Simulation summary

| crystal | method | remark | result |
|---|---|---|---|
| dissociation of aqueous [WO(OH)₂(H₂O)₃]²⁺ into [WO₂(OH)(H₂O)₃]⁺ and H⁺ | ωB97M-V/SMD//B3LYP-D4 with 12 explicit outer waters | this method missed its lab check; the method's mean absolute error on like measurements is 1.6 log units | pKa at 25 °C -6.0; standard Gibbs energy of reaction at 25 °C -34.3 kJ/mol |
| asymmetric 61.9° grain boundary (1 -5 5)/(-7 -1 1) (Σ17) in bcc Mo | r2SCAN meta-GGA | not checked against measurements | grain boundary energy 1.98 J/m² |